DFT results

LDA predicts that NbNi4P2 (001) [P42/mnm] (8.8 Å film) has a density of states N(E) averaged over approximately EF ± 0.2 eV of 0.785 states/eV per atom.

PBEsol gives BaIn4Bi2 (001) [P42/mnm] (8.0 Å film) a density of states N(E) averaged over approximately EF ± 0.2 eV of 0.383 states/eV per atom.